Simulation summary

Task: estimate the r2SCAN+rVV10 result for a Bi atom (bonded to 3 N) of gaseous tris(dimethylamido)bismuth (Bi(NMe2)3) (molecule in isolation).
Answer: Bi–N bond length 2.15 Å